Relaxed structures from a DFT study of V on Al's site at the threading mixed (a+c) dislocation in AlN (P63mc)

They can include metastable forms and reference structures, such as a clean host or a free molecule. Learned potentials proposed many of the starting structures, and made any amorphous part.

The defect in the dipole's cell (Al335N336V, charge -1, net moment 3 μB), relaxed in r2SCAN:
672
Lattice="18.421 -18.8895 1.8583 18.7425 18.8895 -2.6399 0 0 9.9566" pbc="T T T"
N 16.702 11.745 -1.476
N 22.889 11.661 -1.548
Al 27.494 7.229 -1.398
N 19.825 11.707 -1.431
N 15.363 14.508 -1.384
Al 25.938 9.853 -1.265
N 18.468 14.44 -1.252
N 21.554 14.383 -1.284
Al 13.498 9.957 -1.163
Al 24.436 7.21 -1.077
Al 26.073 4.58 -1.038
Al 15.111 7.212 -1.004
Al 22.871 9.877 -1.001
Al 24.457 12.522 -1.02
N 20.39 17.108 -0.978
N 17.311 17.184 -0.966
Al 18.258 7.222 -0.887
Al 21.366 7.208 -0.911
Al 16.65 9.934 -0.948
Al 19.78 9.906 -0.896
Al 15.134 12.705 -0.943
Al 27.885 2.024 -0.773
Al 16.836 4.52 -0.799
Al 19.959 4.523 -0.769
Al 23.038 4.523 -0.84
Al 18.286 12.621 -0.805
Al 21.397 12.577 -0.827
Al 31.383 1.265 -0.697
Al 24.843 1.852 -0.674
Al 34.484 0.989 -0.634
Al 18.681 1.823 -0.577
Al 21.768 1.822 -0.601
Al 20.058 15.293 -0.582
Al 16.92 15.355 -0.615
Al 29.58 -0.507 -0.534
Al 23.586 -0.877 -0.384
Al 26.656 -0.803 -0.397
N 31.871 4.667 -0.283
Al 18.9 18.019 -0.276
Al 9.439 0.453 -0.072
Al 33.418 3.706 -0.085
N 7.097 4.413 -0.015
Al 28.57 -3.484 0.062
Al 6.549 0.777 0.054
Al 3.49 0.868 0.061
Al 13.179 -3.683 0.241
N 8.837 7.097 0.301
Al 5.43 3.537 0.388
N 29.022 4.605 0.36
Al 30.318 -6.142 0.519
N 10.377 4.268 0.481
N 27.452 7.237 0.481
N 10.407 9.913 0.451
N 8.716 -4.67 0.637
Al 8.621 3.434 0.602
N 11.968 7.115 0.65
N 25.902 9.876 0.619
Al 11.768 -6.376 0.716
Al 7.197 6.208 0.7
N 7.17 -7.278 0.795
Al 30.591 3.776 0.781
N 26.061 4.557 0.842
N 24.419 7.21 0.81
N 13.525 9.944 0.755
V 31.906 -3.463 0.87
Al 29.033 6.372 0.9
N 15.128 7.194 0.909
N 22.852 9.89 0.891
N 24.413 12.558 0.868
Al 10.258 -9.025 0.986
Al 10.271 -3.883 1.005
N 32.688 -1.456 0.954
N 13.68 4.411 0.963
Al 10.366 6.126 1.041
N 18.27 7.213 1.017
N 21.367 7.204 0.985
Al 27.477 8.996 1.047
N 16.663 9.932 0.961
N 19.779 9.91 1.004
N 15.157 12.692 0.971
N 27.926 1.947 1.113
N 16.856 4.497 1.109
N 19.976 4.509 1.131
N 23.047 4.51 1.053
N 18.287 12.631 1.1
N 21.373 12.6 1.07
Al 8.742 -6.419 1.207
N 5.818 -4.576 1.167
N 31.365 1.505 1.192
N 24.865 1.826 1.225
Al 11.942 8.978 1.188
N 29.573 -0.532 1.342
N 34.499 1.081 1.272
N 12.502 1.611 1.33
N 15.607 1.763 1.316
N 18.702 1.803 1.325
N 21.789 1.805 1.299
Al 25.989 6.343 1.316
Al 13.53 11.788 1.343
N 20.025 15.328 1.319
N 16.932 15.383 1.299
Al 27.635 3.739 1.398
Al 13.559 6.262 1.415
Al 24.409 8.985 1.374
N 7.793 -1.971 1.499
N 20.524 -0.905 1.534
N 23.604 -0.898 1.516
N 26.664 -0.83 1.498
Al 12.162 3.441 1.541
Al 22.93 6.309 1.546
Al 15.077 9.029 1.454
Al 22.906 11.655 1.54
N 4.724 -1.835 1.603
N 11.319 -1.333 1.635
N 14.352 -0.995 1.639
N 17.439 -0.917 1.572
Al 34.275 -0.762 1.632
Al 24.62 3.635 1.644
Al 16.715 6.32 1.595
Al 19.839 6.317 1.634
Al 18.218 9.022 1.579
Al 21.329 8.995 1.553
Al 16.686 11.745 1.586
Al 19.821 11.697 1.646
N 18.866 18.064 1.622
N 22.325 -14.386 1.712
N 19.209 -14.334 1.731
Al 7.379 -3.752 1.73
N 22.337 -3.616 1.733
Al 15.323 3.586 1.718
Al 15.268 14.509 1.671
N 19.242 -3.612 1.758
N 25.458 -3.591 1.79
Al 31.339 -0.488 1.76
N 9.414 0.484 1.791
Al 18.453 3.618 1.776
Al 21.552 3.614 1.754
N 33.389 3.811 1.789
Al 18.441 14.407 1.814
Al 21.538 14.361 1.798
Al 18.833 -17.975 1.946
N 16.157 -14.265 1.893
N 20.934 -11.684 1.876
N 24.081 -11.736 1.931
N 22.55 -9.019 1.936
N 20.939 -6.315 1.878
N 24.062 -6.321 1.911
N 16.174 -3.633 1.87
N 28.608 -3.449 1.947
N 6.559 0.817 1.944
Al 23.373 0.919 1.938
Al 26.466 0.995 1.877
Al 29.542 1.344 1.908
N 17.838 -11.641 1.98
N 19.432 -8.989 1.964
N 17.844 -6.306 1.967
Al 4.386 -3.644 1.978
Al 14.128 0.836 2.012
N 3.512 0.9 1.96
Al 17.199 0.9 1.993
Al 20.284 0.909 1.976
Al 33.027 2.032 2.037
N 16.345 -8.977 2.14
N 25.695 -9.029 2.053
N 27.214 -6.261 2.08
N 13.154 -3.759 2.107
Al 17.288 17.135 2.107
Al 20.362 17.078 2.097
Al 20.731 -15.296 2.215
N 14.78 -6.34 2.193
Al 19.02 -1.8 2.211
Al 22.105 -1.798 2.183
Al 25.199 -1.763 2.188
Al 28.295 -1.633 2.175
Al 11.173 0.522 2.178
Al 17.664 -15.256 2.3
N 14.77 -11.608 2.262
Al 15.948 -1.822 2.287
Al 9.484 -1.486 2.334
Al 6.34 -1.019 2.279
Al 3.237 -0.923 2.333
N 5.453 3.572 2.295
Al 22.475 -12.616 2.426
Al 20.814 -4.505 2.379
Al 23.93 -4.496 2.396
Al 12.899 -1.969 2.399
Al 19.376 -12.579 2.456
Al 20.985 -9.901 2.515
N 13.269 -8.974 2.459
Al 19.407 -7.197 2.529
Al 22.508 -7.21 2.494
N 30.413 -6.139 2.459
Al 17.742 -4.504 2.458
Al 27.113 -4.407 2.526
N 8.635 3.436 2.492
Al 17.903 -9.877 2.626
Al 24.107 -9.929 2.555
Al 25.651 -7.193 2.591
N 11.717 -6.345 2.595
Al 8.19 1.593 2.649
N 30.428 3.743 2.562
N 7.223 6.223 2.609
Al 16.321 -12.535 2.653
N 11.731 -11.603 2.682
Al 27.249 -9.945 2.746
Al 16.347 -7.201 2.7
Al 14.72 -4.551 2.66
Al 5.108 1.742 2.655
Al 2.025 1.805 2.66
Al 28.804 -7.112 2.849
N 10.147 -3.665 2.775
Al 31.966 4.635 2.839
N 28.958 6.369 2.782
Al 14.842 -9.857 2.891
N 10.209 -9 2.866
N 27.424 8.982 2.932
Al 13.298 -7.211 3.019
Al 7.099 4.375 3.047
N 10.42 6.123 2.963
Al 13.296 -12.499 3.054
N 8.69 -6.366 3.086
Al 11.705 -4.557 3.109
Al 30.566 -4.299 3.086
N 32.217 -3.344 3.055
N 11.975 8.958 3.105
N 25.93 6.315 3.203
Al 11.791 -9.862 3.278
N 27.525 3.675 3.264
N 13.587 6.243 3.326
N 24.37 8.969 3.263
N 13.553 11.784 3.259
N 12.144 3.449 3.433
N 22.889 6.284 3.441
Al 8.807 7.087 3.361
N 15.097 9.019 3.365
N 21.312 8.987 3.45
N 22.891 11.66 3.43
Al 10.264 -7.253 3.457
N 34.249 -0.728 3.522
N 24.552 3.594 3.537
Al 29.092 4.626 3.467
N 16.712 6.302 3.501
N 19.816 6.298 3.535
N 18.22 9.016 3.483
Al 10.379 9.906 3.51
N 16.71 11.748 3.496
N 19.829 11.704 3.546
N 7.284 -3.668 3.596
N 31.314 -0.486 3.625
N 15.302 3.563 3.624
Al 10.422 4.298 3.565
Al 27.489 7.236 3.58
N 15.324 14.513 3.616
N 18.419 3.591 3.68
N 21.503 3.583 3.653
Al 11.951 7.129 3.71
Al 25.937 9.855 3.713
N 18.474 14.427 3.721
N 21.556 14.381 3.694
N 18.853 -17.935 3.848
Al 8.835 -4.629 3.753
N 23.323 0.881 3.839
N 26.421 0.951 3.779
N 29.515 1.315 3.795
Al 13.502 9.949 3.82
Al 7.219 -7.263 3.891
N 4.327 -3.599 3.871
N 14.102 0.8 3.908
N 17.163 0.866 3.892
N 20.24 0.875 3.877
N 33.023 2.071 3.917
Al 26.07 4.58 3.941
Al 24.435 7.211 3.902
Al 32.644 -1.65 3.951
Al 13.657 4.456 4.024
Al 15.113 7.21 3.975
Al 16.653 9.932 4.029
Al 22.872 9.876 3.978
Al 24.457 12.522 3.959
Al 15.142 12.671 4.03
N 20.389 17.104 4
N 17.311 17.166 4.01
N 20.75 -15.265 4.118
N 18.978 -1.833 4.11
N 22.066 -1.831 4.085
N 25.165 -1.8 4.091
N 28.262 -1.691 4.079
N 11.155 0.552 4.053
Al 23.038 4.523 4.138
Al 18.259 7.221 4.091
Al 21.366 7.207 4.067
Al 19.783 9.903 4.083
N 17.673 -15.21 4.195
N 15.908 -1.861 4.183
N 9.428 -1.381 4.236
N 6.286 -0.965 4.181
N 3.19 -0.876 4.233
Al 27.884 2.03 4.21
Al 16.836 4.52 4.18
Al 19.959 4.523 4.209
Al 18.294 12.612 4.177
Al 21.4 12.575 4.152
N 22.487 -12.593 4.329
Al 5.831 -4.599 4.263
N 20.784 -4.527 4.279
N 23.913 -4.52 4.303
N 12.881 -2.023 4.278
Al 34.487 0.997 4.336
Al 31.393 1.271 4.305
Al 24.845 1.851 4.305
N 19.376 -12.554 4.352
N 20.979 -9.891 4.415
N 19.382 -7.204 4.425
N 22.497 -7.217 4.398
N 17.699 -4.531 4.352
N 27.101 -4.451 4.445
Al 29.588 -0.498 4.446
Al 12.503 1.678 4.4
Al 15.591 1.796 4.39
Al 18.682 1.823 4.401
Al 21.769 1.822 4.377
Al 16.96 15.344 4.369
Al 20.063 15.29 4.397
N 16.307 -12.501 4.538
N 17.883 -9.865 4.518
N 24.115 -9.925 4.462
N 25.652 -7.211 4.505
N 14.659 -4.585 4.544
N 8.141 1.656 4.54
Al 17.368 -17.021 4.58
N 16.305 -7.21 4.589
Al 7.74 -2.045 4.598
Al 17.425 -0.892 4.649
Al 20.508 -0.887 4.611
Al 23.592 -0.878 4.594
Al 26.668 -0.808 4.581
N 1.986 1.849 4.559
N 5.07 1.79 4.555
N 27.27 -9.962 4.661
Al 4.692 -1.868 4.681
Al 11.289 -1.213 4.73
Al 14.34 -0.952 4.714
N 31.89 4.696 4.705
Al 18.899 18.015 4.702
Al 19.247 -14.366 4.814
Al 22.345 -14.416 4.786
N 14.806 -9.852 4.776
N 28.821 -7.154 4.763
Al 19.233 -3.594 4.836
Al 22.326 -3.598 4.807
N 13.258 -12.481 4.932
N 13.242 -7.234 4.903
Al 25.453 -3.566 4.857
Al 9.44 0.452 4.907
Al 33.421 3.713 4.898
Al 16.216 -14.3 4.988
Al 20.95 -11.696 4.954
Al 24.076 -11.747 5
Al 19.445 -8.986 5.046
Al 22.546 -9.015 5.01
Al 20.935 -6.302 4.956
Al 24.049 -6.305 4.984
N 11.622 -4.635 4.978
N 30.362 -4.321 4.953
Al 16.175 -3.606 4.955
Al 6.55 0.776 5.032
Al 3.492 0.868 5.04
N 7.096 4.412 4.963
Al 17.875 -11.653 5.067
Al 25.676 -9.027 5.119
Al 17.852 -6.292 5.051
Al 27.19 -6.249 5.149
Al 28.645 -3.477 5.057
N 11.743 -9.874 5.159
Al 16.374 -8.973 5.228
Al 13.18 -3.682 5.219
N 10.206 -7.279 5.337
Al 14.802 -6.32 5.287
N 28.988 4.641 5.326
N 8.836 7.093 5.278
Al 14.829 -11.62 5.352
Al 5.43 3.537 5.367
N 10.402 9.901 5.424
Al 30.354 -6.153 5.498
N 10.377 4.267 5.458
N 27.444 7.249 5.461
Al 13.313 -8.984 5.553
N 8.717 -4.669 5.615
Al 8.621 3.433 5.58
N 11.967 7.112 5.628
N 25.899 9.88 5.598
Al 11.768 -6.375 5.694
Al 30.565 3.868 5.721
Al 7.196 6.206 5.678
N 13.521 9.941 5.736
Al 11.788 -11.623 5.781
N 7.171 -7.277 5.773
N 26.058 4.559 5.822
N 24.416 7.212 5.789
N 24.411 12.56 5.847
N 32.645 -1.571 5.885
N 13.68 4.41 5.942
Al 29.023 6.396 5.884
N 15.128 7.193 5.888
N 16.664 9.929 5.937
N 22.85 9.891 5.87
N 15.153 12.673 5.938
Al 10.256 -9.022 5.963
Al 10.272 -3.881 5.983
N 23.046 4.51 6.031
Al 10.365 6.124 6.019
N 18.27 7.213 5.995
N 21.366 7.205 5.963
Al 27.473 9.004 6.028
N 19.778 9.911 5.983
N 21.371 12.6 6.048
N 5.819 -4.576 6.145
Al 32.279 -3.388 6.103
N 27.931 1.954 6.094
N 16.856 4.497 6.088
N 19.975 4.509 6.11
N 18.282 12.63 6.081
Al 8.742 -6.418 6.185
N 34.497 1.048 6.24
N 31.412 1.402 6.202
N 24.867 1.825 6.204
Al 11.939 8.974 6.168
N 29.562 -0.545 6.32
N 12.502 1.61 6.309
N 15.607 1.763 6.294
N 18.703 1.803 6.304
N 21.79 1.805 6.278
Al 25.985 6.346 6.294
Al 13.514 11.792 6.324
N 20.019 15.326 6.297
N 16.919 15.378 6.265
Al 27.633 3.746 6.383
Al 13.558 6.261 6.394
Al 15.076 9.029 6.432
Al 24.407 8.986 6.353
N 17.331 -16.979 6.477
N 7.793 -1.971 6.478
N 20.524 -0.905 6.512
N 23.605 -0.898 6.493
N 26.667 -0.838 6.476
Al 12.162 3.441 6.519
Al 22.929 6.309 6.525
Al 21.328 8.996 6.532
Al 22.904 11.656 6.519
N 4.724 -1.835 6.582
N 11.319 -1.333 6.613
N 14.352 -0.995 6.617
N 17.44 -0.917 6.55
Al 34.264 -0.792 6.581
Al 24.619 3.634 6.622
Al 16.715 6.32 6.574
Al 19.838 6.317 6.613
Al 18.217 9.021 6.558
Al 16.682 11.738 6.573
Al 19.819 11.697 6.626
N 18.861 18.061 6.599
N 22.325 -14.386 6.69
N 19.211 -14.332 6.71
Al 7.379 -3.752 6.708
N 19.243 -3.611 6.736
N 22.339 -3.616 6.71
Al 31.327 -0.52 6.731
Al 15.323 3.585 6.696
Al 21.551 3.614 6.732
Al 15.272 14.467 6.687
N 16.175 -3.632 6.848
N 25.464 -3.592 6.763
N 9.414 0.484 6.77
Al 18.452 3.618 6.755
N 33.396 3.788 6.769
Al 18.433 14.407 6.803
Al 21.535 14.361 6.777
Al 18.835 -17.973 6.924
N 16.16 -14.26 6.873
N 20.935 -11.683 6.854
N 24.081 -11.737 6.909
N 19.433 -8.988 6.942
N 22.55 -9.019 6.914
N 17.845 -6.304 6.946
N 20.939 -6.314 6.856
N 24.062 -6.321 6.89
N 6.559 0.816 6.922
N 3.511 0.898 6.938
Al 23.374 0.919 6.916
Al 26.472 0.993 6.852
Al 29.563 1.352 6.878
N 17.84 -11.638 6.959
N 25.693 -9.032 7.03
Al 4.387 -3.644 6.957
N 28.64 -3.483 6.959
Al 14.128 0.836 6.99
Al 17.199 0.901 6.971
Al 20.284 0.909 6.954
Al 33.036 2.006 7.013
N 16.347 -8.974 7.118
N 27.21 -6.271 7.058
N 13.154 -3.758 7.086
Al 17.283 17.131 7.088
Al 20.359 17.077 7.076
Al 20.732 -15.295 7.194
N 14.775 -11.598 7.238
N 14.78 -6.339 7.171
Al 19.02 -1.799 7.189
Al 22.104 -1.798 7.161
Al 25.196 -1.764 7.166
Al 28.291 -1.639 7.159
Al 11.173 0.522 7.157
Al 17.667 -15.252 7.28
Al 15.948 -1.822 7.265
Al 9.484 -1.486 7.312
Al 6.339 -1.019 7.257
Al 3.237 -0.924 7.311
N 5.453 3.571 7.274
Al 19.377 -12.578 7.435
Al 22.475 -12.617 7.404
N 13.27 -8.971 7.438
N 30.393 -6.177 7.401
Al 17.742 -4.503 7.437
Al 20.814 -4.504 7.357
Al 23.929 -4.496 7.372
Al 12.899 -1.968 7.378
Al 20.985 -9.9 7.494
Al 24.106 -9.93 7.533
Al 19.407 -7.196 7.508
Al 22.507 -7.21 7.473
Al 27.092 -4.42 7.503
N 8.634 3.435 7.47
N 30.428 3.715 7.492
Al 16.322 -12.531 7.63
Al 17.904 -9.875 7.605
Al 25.646 -7.198 7.572
N 11.717 -6.343 7.573
Al 14.72 -4.55 7.638
Al 8.19 1.593 7.628
Al 5.107 1.742 7.634
Al 2.024 1.803 7.638
N 7.222 6.221 7.588
N 11.73 -11.596 7.661
Al 27.245 -9.952 7.724
Al 16.348 -7.199 7.679
N 10.207 -8.996 7.844
Al 28.795 -7.134 7.825
N 10.147 -3.664 7.753
Al 31.967 4.609 7.808
N 28.964 6.356 7.766
Al 14.844 -9.851 7.869
N 10.419 6.122 7.942
N 27.426 8.978 7.912
Al 13.303 -12.476 8.037
Al 13.298 -7.208 7.998
Al 30.354 -4.331 7.959
N 32.143 -3.451 7.988
Al 7.098 4.374 8.026
N 8.689 -6.364 8.065
Al 11.705 -4.556 8.088
N 11.972 8.956 8.085
N 27.533 3.676 8.247
N 25.931 6.315 8.181
N 24.37 8.97 8.242
N 13.532 11.797 8.241
Al 11.79 -9.855 8.256
N 13.586 6.242 8.304
Al 8.806 7.084 8.34
N 15.094 9.022 8.343
Al 10.263 -7.25 8.436
N 12.144 3.448 8.412
N 22.889 6.285 8.42
N 21.31 8.988 8.428
N 34.238 -0.745 8.471
N 24.554 3.595 8.515
Al 10.422 4.298 8.544
Al 29.114 4.605 8.455
N 16.712 6.303 8.48
N 19.816 6.298 8.513
N 18.218 9.016 8.462
Al 10.373 9.901 8.491
N 7.283 -3.667 8.574
N 31.304 -0.518 8.599
N 15.302 3.562 8.603
N 21.504 3.583 8.631
Al 8.834 -4.628 8.732
N 18.419 3.591 8.659
Al 11.951 7.129 8.689
N 18.853 -17.94 8.826
N 4.324 -3.599 8.849
N 23.321 0.882 8.817
N 26.417 0.952 8.754
N 29.512 1.304 8.76
Al 7.217 -7.26 8.87
N 14.102 0.8 8.886
N 17.163 0.866 8.871
N 20.239 0.875 8.855
N 33.024 2.053 8.891
Al 32.661 -1.601 9.036
N 11.155 0.552 9.032
Al 13.657 4.456 9.003
N 20.75 -15.267 9.096
N 18.976 -1.833 9.089
N 22.061 -1.831 9.062
N 25.155 -1.8 9.068
N 28.243 -1.688 9.054
N 17.672 -15.22 9.174
Al 5.829 -4.598 9.242
N 15.906 -1.861 9.162
N 9.427 -1.381 9.214
N 6.285 -0.965 9.16
N 3.188 -0.876 9.211
N 19.375 -12.557 9.331
N 22.486 -12.594 9.307
N 17.697 -4.532 9.33
N 20.778 -4.527 9.257
N 23.896 -4.521 9.278
N 12.88 -2.023 9.257
N 20.978 -9.893 9.393
N 24.112 -9.928 9.441
N 19.38 -7.206 9.404
N 22.493 -7.219 9.376
N 27.044 -4.461 9.41
Al 12.503 1.678 9.379
Al 15.591 1.795 9.368
N 16.306 -12.507 9.516
N 17.881 -9.868 9.497
N 25.644 -7.216 9.484
N 14.658 -4.586 9.522
N 8.14 1.656 9.519
N 1.984 1.848 9.537
N 5.069 1.79 9.533
Al 17.364 -17.034 9.554
N 27.266 -9.969 9.64
N 16.303 -7.213 9.568
Al 7.739 -2.045 9.576
Al 17.424 -0.892 9.628
Al 20.505 -0.887 9.589
N 28.802 -7.175 9.742
Al 4.691 -1.868 9.659
Al 11.289 -1.213 9.708
Al 14.339 -0.952 9.693
Al 19.246 -14.37 9.792
Al 22.344 -14.417 9.765
N 14.805 -9.858 9.756
N 30.175 -4.398 9.792
Al 19.23 -3.594 9.815
Al 22.317 -3.598 9.786
Al 25.428 -3.567 9.84
N 13.258 -12.495 9.914
Al 20.949 -11.697 9.933
N 13.241 -7.236 9.882
Al 20.932 -6.302 9.934
Al 16.174 -3.606 9.933
Al 16.216 -14.307 9.965
Al 17.873 -11.656 10.045
Al 24.075 -11.749 9.978
Al 19.443 -8.987 10.024
Al 22.545 -9.016 9.988
Al 17.85 -6.293 10.029
Al 24.045 -6.306 9.962
N 11.621 -4.636 9.956
N 11.743 -9.878 10.137
Al 25.674 -9.029 10.098
Al 27.18 -6.251 10.124
Al 16.373 -8.976 10.208
Al 14.829 -11.628 10.335
N 10.206 -7.281 10.316
Al 14.801 -6.321 10.266
Al 13.313 -8.987 10.532
Al 11.791 -11.629 10.761
N 17.326 -16.987 11.452
